compound & symmetry & system & method & remark & surface energy γ [J m⁻²] \\
\hline
Al2 Zr3 (100) & P42/mnm & slab thickness = 11.4 Å & LDA & doubtful: it includes the strain energy of another functional's geometry & 2.11 \\
Ca2 F8 Rh1 (001) & C2/m & slab thickness = 12.7 Å & GGA-PBEsol & - & 0.42 \\
Al1 Ta1 (001) & I41/amd & slab thickness = 10.7 Å & HSE03 & doubtful: it includes the strain energy of another functional's geometry & 1.93 \\
Ge1 Sc3 Te2 (010) & C2/c & slab thickness = 18.1 Å & HSE & doubtful: it includes the strain energy of another functional's geometry & 1.38 \\
N2 Zr3 (11-20) & R3m & slab thickness = 6.4 Å & HSE & doubtful: it includes the strain energy of another functional's geometry & 2.21 \\
As2 P1 Pd8 (100) & C2/m & slab thickness = 20.2 Å & GGA-PBEsol & - & 1.24 \\
Cd3S2Te & Fdd2 & (010) surface, 6.4 Å film & r²SCAN & - & 0.36 \\
As2 Ga1 Pd7 (100) & I4/mmm & slab thickness = 5.9 Å & HSE & doubtful: it includes the strain energy of another functional's geometry & 1.05 \\
Cr1 Ir3 (111) & Pm-3m & slab thickness = 4.4 Å & mBEEF & doubtful: it includes the strain energy of another functional's geometry & 2.66 \\
M-type GdTaO4 (110) & - & slab thickness = 14.4 Å & MACE-MPA-0 (machine-learned potential) & - & 1.13 \\
Hf1 Ni1 Si3 (010) & Cmmm & slab thickness = 10.1 Å & r²SCAN+rVV10 & - & 2.07 \\
Ag4 Al1 Au5 (110) & P4/mmm & slab thickness = 6.2 Å & r²SCAN & - & 1.02 \\
AgBiSF2 & Cmcm & (100) surface, 3.8 Å film & GGA-PBEsol & - & 0.20 \\
As1 Pd2 Se1 (001) & P21/c & slab thickness = 8.5 Å & HSE & doubtful: it includes the strain energy of another functional's geometry & 0.70 \\
Ge2 Pt1 Rh1 (010) & Pmn21 & slab thickness = 11.1 Å & HSE03 & doubtful: it includes the strain energy of another functional's geometry & 2.09 \\
Nb1 P3 Ta2 (10-10) & R32 & slab thickness = 9.9 Å & r²SCAN+SOC & doubtful: it includes the strain energy of another functional's geometry & 2.64 \\
Co3Ni & Pmmn & (100) surface, 4.0 Å film & HSE12s & doubtful: it includes the strain energy of another functional's geometry & 1.10 \\
Co1 Ti2 (001) & I4/mmm & slab thickness = 9.5 Å & SevenNet-l3i5 (machine-learned potential) & - & 1.32 \\
Au2 Pd5 Zn2 (010) & C2/m & slab thickness = 4.0 Å & GGA-PBEsol & - & 1.65 \\
Cd1 Mg1 Te3 Zn1 (010) & Imm2 & slab thickness = 8.9 Å & LDA & doubtful: it includes the strain energy of another functional's geometry & 0.41 \\
CaScSe2 & R-3m & (11-20) surface, 5.9 Å film & PET-MAD-S 1.6 (machine-learned potential) & - & 0.89 \\
AgZn2Ga & R3m & (11-20) surface, 8.7 Å film & PET-MAD-S 1.6 (machine-learned potential) & - & 0.77 \\
Au1 Ba2 La1 (110) & P4mm & slab thickness = 13.8 Å & r²SCAN+rVV10 & - & 0.55 \\
N2 Sb1 U2 (100) & I4/mmm & slab thickness = 7.6 Å & PBEsol+SOC & doubtful & 1.48 \\